crystal; case; method; remark; segregation energy from the eighth atomic layer to the second atomic layer (negative if favourable) [eV]; segregation energy from the eighth atomic layer to the fourth atomic layer (between the dimer rows) (negative if favourable) [eV]; segregation energy from the eighth atomic layer to the fourth atomic layer (under a dimer row) (negative if favourable) [eV]; segregation energy from the eighth atomic layer to the sixth atomic layer (negative if favourable) [eV]
H-saturated 3C-SiC(001) (2×1) surface; neutral P atom on C's site, 1.52 nm² cell; RPBE//r²SCAN+rVV10; "r2SCAN+rVV10 missed its lab check; a carrier lies partly on the slab's underside"; -0.43; 0.00; 0.45; 0.19